VAs (No. 63) | DFT-r2SCAN | highest magnetic moment on any atom 1.56 μB | volume magnetization μ0M 0.00 T | magnitude of the spin polarization at the Fermi level 0.00 % | energy change from FM to the most stable non-FM ordering -93 meV per magnetic atom